gaseous Zr(iPr)(OMe)3⁻, doublet, anion of: isopropyltrimethoxozirconium; ωB97X-D3(BJ) (remark: the ion is at best metastable); lowest sum of Hirshfeld atomic spin populations over one methoxido ligand: 0.03; highest sum of Hirshfeld atomic spin populations over one methoxido ligand: 0.05
monoclinic HfO2 in P21/c, Fe on Hf's site, charge -1, spin 5/2, about C1 symmetry, nucleus: Fe with 6 O at 1.96 to 2.30 Å, part of the defect and with the most spin; DD-PBE0 on HSE06 geometries; integrated spin magnetization in the atom's Voronoi volume: 4.286 electrons
a-InGaZnO$_4$ (low density, 5.53 g/cc), O atom (bonded to 2 In and 1 Ga; to 1 In, 1 Ga and 1 Zn without the defect; 2.45 Å from the defect) at interstitial H (charge +1; as a hydroxyl; nearest metals Zn at 2.6 Å, In at 2.7 Å, In at 2.8 Å, Ga at 3.2 Å and Ga at 3.2 Å); LAK on r2SCAN geometries (remark: such values missed their lab check; a learned potential made the glass; includes a lasting rearrangement of the glass); ¹⁷O C_Q: 5.58 MHz
the aqueous cleavage of the Si-N bond of SiCl(OH)2-NHSiH3 (a cluster model of nitride with leftover Cl) by H3PO4, 3 further explicit waters, etchant at 1 mol/L, associative path; LC-ωPBE-D3(BJ)/SMD//B3LYP-D4 (remark: this method missed its lab check); Gibbs free energy of the product complex relative to the separated reactants at 25 °C: -32.2 kJ/mol
Cl-elimination step cyclo[CH(SiCl$_3$)CHCHCHCH]* → cyclo[CH(SiCl$_2$)CHCHCHCH]* + Cl* on a CoSi(100) slab with Co/Si termination; rev-vdW-DF2 (remark: DFT didn't follow the whole path); length of the breaking Si-Cl bond in the transition state: 2.23 Å; ν‡ (magnitude of the imaginary frequency, fixed slab): 92 1/cm; net Bader charge on the adsorbate in the activated complex: -0.56 e; ZPE(TS) − ZPE(reactant state): -0.03 eV
AB-type thermal ALD process for Rh on Rh(111) (A = Rh(cod)Cp, B = H$_2$O), doses: 10 Pa for 2 s then 100 Pa for 10 s, with 5 s purges, cod: 1,5-cyclooctadiene; a mean-field microkinetic model on optB88-vdW//rev-vdW-DF2 (worse than guessing on published processes) (remark: this model missed its lab check; the model has no sink for the precursor's carbon, so any that stays limits growth; near this end, the cycles swing, perhaps falsely, and their mean is taken); ALD window start temperature (temperature scan 50 to 400 °C): 350 °C
unsupported (10-10) nanosheet of 6 cation layers taken from the wurtzite polymorph of GaN (P6_3mc), 2×1 cell, with 2 NH3 taken up on each face per 33 Å² cell; r2SCAN+rVV10 (remark: not checked against measurements); average Bader charge per cation in cation layer 1 from each surface, both sides averaged: 1.64 e; average Bader charge per cation in cation layer 2 from each surface, both sides averaged: 1.62 e; average Bader charge per cation in cation layer 3 from each surface, both sides averaged: 1.62 e
TiN(001)/monoclinic ZrO$_2$(010)/TiN(001) capacitor with excess oxygen (5.5 atoms/nm²), O atom (bonded to 1 Ti at 1.93 Å and 2 Zr at 2.04 to 2.17 Å; 1.9 Å into the monoclinic ZrO2(010) from the electrode's outer plane) in a stack; r2SCAN meta-GGA (remark: one small model of the interface); ground-state net Bader charge on the oxygen atom: -1.26 e; screening charge (electrons gained) on the core-hole atom in bands within roughly 1 eV of E$_F$: 0.00
clean tungsten (110) surface, reaction Ru(tmm)(CO)3 → Ru(tmm)(CO)2* + CO* (Ru(tmm)(CO)3 = tricarbonyl(trimethylenemethane)ruthenium) at a full inhibitor layer of 3-hexyne (bound by hexyne → C6H9* + ½ H2; 3.4 per nm²), 1.48 nm² cell; r2SCAN+rVV10 (remark: not checked against measurements); adsorbed-product state energy with respect to the isolated reactants: -0.08 eV
cyclic C(C)CCHCHCH adsorbed on the Ir(111) surface; RPBE//rev-vdW-DF2 (remark: the same calculation in rev-vdW-DF2 missed its lab check); reaction energy of formation from gaseous CH$_4$ and gaseous H$_2$: 8.52 eV
reaction Mo((CH3)3CN)(N(CH3)2)* → Mo(N(CH3)2)* + (CH3)3CN* on Mo/N-terminated β-Mo2N(001); harmonic transition-state theory on r2SCAN+rVV10//rev-vdW-DF2 (remark: the same calculation in rev-vdW-DF2 missed its lab check on barriers; the program warned about an electronic state; a much lower path may exist; an earlier saddle may be higher); base-10 logarithm of the forward reaction rate constant in s⁻¹ at 200 °C: -4.2; base-10 logarithm of the forward reaction rate constant in s⁻¹ at 300 °C: -1.2; base-10 logarithm of the forward reaction rate constant in s⁻¹ at 400 °C: 0.9
the gas-phase reaction SiH3Me + H2O → SiH2Me(OH) + H2; CCSD(T)//PBE0-D3(BJ) (remark: not checked against measurements; the barrier from the reactants' complex may be much higher); one-step activation enthalpy at 298 K relative to the separated reactants: 159.1 kJ/mol
pair of neutral P and Hg atoms in vacuum, lowest electronic state found, relative to the separate atoms; scalar-relativistic PBE0 (remark: not checked against measurements); two-body interaction energy at 0.6 Å separation: 965.7 eV; two-body interaction energy at 0.7 Å separation: 579.1 eV; two-body interaction energy at 0.8 Å separation: 356.0 eV; two-body interaction energy at 0.9 Å separation: 220.3 eV; two-body interaction energy at 1 Å separation: 137.5 eV; two-body interaction energy at 1.1 Å separation: 87.35 eV
Ti(NH$_3$)F$_4$(a) → TiF$_4$(a) + NH$_3$(a), TiN(100), N/Ti termination; harmonic transition-state theory on RPBE//rev-vdW-DF2; base-10 logarithm of the forward reaction rate constant in s⁻¹ at 200 °C: 1.0; base-10 logarithm of the forward reaction rate constant in s⁻¹ at 300 °C: 3.1; base-10 logarithm of the forward reaction rate constant in s⁻¹ at 400 °C: 4.6
unimolecular decomposition of CF$_4$(g) to CF$_3$(g) and F(g); PBE0-D3(BJ)//ωB97X-D3(BJ) (remark: not checked against measurements); BDE at 0 K: 5.40 eV
bare, unpassivated (001) surface of the C54 polymorph of TiSi$_2$, Ge atom (in GeH3; bonded to 3 H, and to Si and Ti of the surface) of reacted GeH4 (split into GeH3 (on Si and Ti) and H (on Si and Ti)), coverage 0.64 per nm²; RPBE ΔSCF on r2SCAN+rVV10 geometries (remark: not checked against measurements; the thin slab distorts; the surface is metastable, as it has a lower form; a 3p hole stands in for the 3d one; other products may be lower); work-function-corrected Ge 3d5/2 binding energy shift vs. Ge with 4 bonded H neighbours in GeH$_4$ vapour (Φ of the adsorbate-free surface added): -3.37 eV
(31-44) twin in WC-type TaN; DFT (PBEsol) (remark: not checked against measurements; a lower structure may exist; the cut leaves faces that lie above the crystal's plain ones); work of separation (W$_{sep}$): 4.17 J/m^2
Ir ad-cluster of 4 atoms on Pt(111), lowest flat-lying form; r2SCAN+rVV10 (remark: the program warned about an electronic state); r$_{min}$(Ir-Ir) within the cluster: 2.41 Å; min. distance to a surface platinum atom: 2.53 Å; Σq_Bader over the cluster atoms: 0.40 e; μ$_{spin}$(cluster), Hirshfeld: 3.6 μ_B; energy to detach the cluster from the support with its shape held frozen (positive if bound): 10.66 eV
an isolated pair of neutral Mg and Te atoms, lowest electronic state found, classical scattering by the repulsive part of the potential, by centre-of-mass energy; scalar-relativistic r2SCAN (remark: not checked against measurements); transport cross-section σ$_{tr}$ at E = 100 eV: 3.83 Å²; transport cross-section σ$_{tr}$ at E = 300 eV: 2.29 Å²; transport cross-section σ$_{tr}$ at E = 1000 eV: 1.16 Å²
aqueous-phase reaction in which H$_2$O$_2$ oxidizes the Si-H bond of a Si(GeH$_3$)(OH)$_2$-H cluster used to model SiGe, 3 further explicit waters, etchant at 1 mol/L, multistep oxidation; ωB97M-V/SMD//B3LYP-D4 (remark: this method missed its lab check; the change with temperature is unreliable); Gibbs energy of activation at 80 °C taken as the largest increase from the reactants or any preceding minimum: 136.0 kJ/mol; base-10 logarithm of the per-bond Eyring rate in s⁻¹ at 80 °C and an etchant concentration of 1 mol L⁻¹: -7.3
gaseous Ta(CH2Ph)Cl4, name: (benzyl)tetrachlorotantalum; ωB97M-V without VV10//ωB97X-D3(BJ); permanent dipole moment (PDM): 3.41 D
Al(CH$_3$)$_2$Cl* dissociation to Al(CH$_3$)$_2$* + Cl* over Cu-precovered (21.9 nm⁻²), Al-terminated θ-CuAl$_2$(001), 1.46 nm² cell; optB88-vdW//rev-vdW-DF2 (remark: the same calculation in rev-vdW-DF2 missed its lab check on clean surfaces' barriers; the layer has a lower arrangement that the search missed; the barrier may be too high, as the path starts above the reactants' lowest state; the surface itself rearranges; counts from the reactant's rearranged layer; the top may be too high, as its layer is in a higher form than the reactant's; the layer is metastable); transition-state level on the energy profile, with the gas-phase reactant as zero: -0.67 eV; transition-state destabilization relative to the clean surface, both energies referenced to the gas (positive = less stable): 0.30 eV
single Fe atom on freestanding graphene containing a 21.8° tilt grain boundary composed of 5-7 rings; rev-vdW-DF2 on r2SCAN+rVV10 geometries (remark: not checked against measurements); barrier to cross the sheet from its landing position: 3.77 eV
Co(CO)$_4$ adsorbed on the Co/Si termination of CoSi$_2$(110); optB88-vdW//rev-vdW-DF2 (remark: the same calculation in rev-vdW-DF2 missed its lab check; a pose with a barely broken bond is lower; some starts fell apart, so it may be short-lived); energy of adsorption (negative = exothermic): -1.77 eV; ΔE$_{form}$ (ref. Co(s), CH$_4$(g), H$_2$O(g), H$_2$(g)): 6.45 eV
Σ33 (225)[1-10] symmetric tilt grain boundary in CsCl-type NiAl; r2SCAN meta-GGA (remark: not checked against measurements; a lower structure may exist; may depend on the cell's size); specific grain boundary energy: 1.01 J/m^2; area-normalized excess volume: 0.26 Å
dried amorphous SiO2, with strained, exposed Si and 1.4 free OH per nm², reaction [C6H5N]H* + HfCl4 → [C6H5N]HfCl3* + HCl at a full inhibitor layer of aniline (bound by aniline → C6H6N* + H*; 1.4 per nm²), less one molecule per cell,, 1.45 nm² cell; ωB97M-V//r2SCAN+rVV10 (remark: not checked against measurements; one patch of a glass that a learned potential made; the slab has a lower form); adsorbed-product state energy with respect to the isolated reactants: -0.13 eV; ΔE$_r$ for non-interacting reactants going to non-interacting products: 0.27 eV
CH$_2$CHCO + O → CHCHCO + OH reaction with all species adsorbed on Ru(0001); harmonic transition-state theory on optB88-vdW//rev-vdW-DF2 (remark: the same calculation in rev-vdW-DF2 missed its lab check on barriers); log10 k$_{fwd}$ (s⁻¹ per site, unit coverages) at 200 °C: -1.8; log10 k$_{fwd}$ (s⁻¹ per site, unit coverages) at 300 °C: 0.9; log10 k$_{fwd}$ (s⁻¹ per site, unit coverages) at 400 °C: 2.7; base-10 logarithm of the per-site reverse rate constant in s⁻¹ at 300 °C and unit coverages: 3.6
TiAl intermetallic in P4/mmm, glide on (111) with slip vector 1/2[1-10], under 3% compressive strain along the plane's normal, counting the work against that constant stress; LDA on r2SCAN geometries (remark: not checked against measurements); unstable stacking energy, atoms relaxed only perpendicular to the fault plane: 1163 mJ/m²
gas-phase electron-impact dissociative ionization e + NiHBr → NiH⁺ + Br + 2e; CCSD(T)//ωB97X-D3(BJ) (remark: not checked against measurements); reaction threshold energy from thermochemistry at 0 K: 11.39 eV
parallel-stacked bilayer MoS$_2$ at the midpoint of the sliding path from AbA BcB to AbA CaC, at +1% biaxial strain, sites lettered from the bottom, anions in capitals; DFT-LDA (remark: not checked against measurements); stacking energy relative to AbA BcB: 20.45 meV per unit cell; spacing of the atomic planes bounding the van der Waals gap: 3.020 Å
monoclinic As$_2$Se$_3$ in P2$_1$/c, Zn interstitial (Zn$_\text{i}$); r2SCAN+rVV10; nearest-neighbour Zn–Se distance, charge state +2: 2.57 Å; nearest-neighbour Zn–As distance, charge state 0: 2.41 Å
amorphous indium gallium zinc oxide with an atomic ratio of In:Ga:Zn = 3:1:1, Zn atom (bonded to 4 O; 2.74 Å from the defect) at an O vacancy holding one H (charge +1; as H on metal; the missing O was bonded to 1 In and 3 Zn; nearest metals In at 2.0 Å, Zn at 2.1 Å, Zn at 2.2 Å, Zn at 2.7 Å and Zn at 3.2 Å); r2SCAN meta-GGA (remark: such values missed their lab check; a learned potential made the glass); ⁶⁷Zn NQCC (C_Q): 26.2 MHz; quadrupolar asymmetry parameter η$_Q$: 0.07